Computed values

Formula & Space group & Functional & C45 [GPa] & C46 [GPa] & C56 [GPa] \\
\hline
C$_{6}$H$_{15}$AgF$_{6}$N$_{3}$P & P$\bar{1}$ & r2SCAN+rVV10 & 0.7 & -0.5 & -1.1 \\